1. (101) head-to-tail 90° domain wall in ferroelectric orthorhombic Hf0.5Zr0.5O2 (Pca21), a twin that exchanges a and c, by the operation (c,-b,a), cations ordered in planes that alternate along b: r²SCAN+rVV10 mean Hf bond length inside a domain 2.144 Å, mean Zr bond length inside a domain 2.160 Å, average bond length of Zr at the domain wall 2.173 Å, average bond length of Hf at the domain wall 2.134 Å, mean Zr bond length at the transition state for domain-wall motion 2.171 Å, mean Hf bond length at the transition state for domain-wall motion 2.187 Å
2. (100) 180° domain wall in orthorhombic Pca21 HfO2, with the tetragonal pattern kept and the polar layers in register: r²SCAN+rVV10 mean Hf bond length inside a domain 2.143 Å, average bond length of Hf at the domain wall 2.142 Å, mean Hf bond length at the transition state for domain-wall motion 2.145 Å